| Crystal | System | Functional | Total intrinsic atomic orbital charge on the outer waters [e] |
|---|---|---|---|
| [Ba(C<sub>2</sub>H<sub>4</sub>NO<sub>2</sub>)(H<sub>2</sub>O)<sub>8</sub>]+ (solvent: water) | capped square antiprismatic, singlet, ligand bound by 1 carboxyl O; ligand, in any protonation state: glycinate | ωB97M-V/SMD//B3LYP-D4 with 12 explicit outer waters | 0.18 |
| aqueous [Cr(C2H7NO)(C2H8NO)(OH)(H2O)2]³⁺ | octahedral, quartet, ligand bound by 2 alcohol OH and 1 amine N, protonated at amine N and coordinated alcohol O ×2; ligand, in any protonation state: ethanolamine | ωB97M-V/SMD//B3LYP-D4 with 12 explicit outer waters | 0.62 |
| aqueous [TiO(C6H5O3)(OH)3]²⁻ | octahedral, singlet, ligand bound by 1 carbonyl O and 1 phenolic O; ligand, in any protonation state: maltolate | ωB97M-V/SMD//B3LYP-D4 with 12 explicit outer waters | -0.71 |
| aqueous [Ta(HPO4)(H2PO4)(OH)3]⁻ | octahedral, singlet, ligand bound by 3 phosphoryl O, protonated at phosphoryl O ×3; ligand, in any protonation state: phosphate | ωB97M-V/SMD//B3LYP-D4 with 12 explicit outer waters | 0.00 |
| [Co(HSO<sub>4</sub>)(H<sub>2</sub>O)<sub>5</sub>]²⁺ complex in water | octahedral, singlet, ligand bound by 1 sulfuryl O, protonated at sulfuryl O; ligand, in any protonation state: sulfate | ωB97M-V/SMD//B3LYP-D4 with 12 explicit outer waters | 0.86 |
| [Ge(C<sub>7</sub>H<sub>4</sub>O<sub>3</sub>)(OH)<sub>3</sub>]- (solvent: water) | trigonal bipyramidal, singlet, ligand bound by 1 carboxyl O and 1 phenolic O; ligand, in any protonation state: salicylate | ωB97M-V/SMD//B3LYP-D4 with 12 explicit outer waters | -0.26 |
| aqueous [RuO<sub>2</sub>(C<sub>4</sub>H<sub>4</sub>O<sub>6</sub>)(H<sub>2</sub>O)] complex | trigonal bipyramidal, triplet, ligand bound by 1 alcohol O and 1 carboxyl O, protonated at alcohol O and carboxyl O; ligand, in any protonation state: L-tartrate | ωB97M-V/SMD//B3LYP-D4 with 12 explicit outer waters | 0.28 |